First-principles data

monoclinic HfO2 [P21/c], Os on Hf's site, net spin 1 μB at charge +3 and 2 μB at charge +2
functional: HISS
mass-weighted displacement ΔQ between the charge states (+3/+2): 2.24 amu^½ Å
largest displacement of an atom between the charge states (+3/+2): 0.12 Å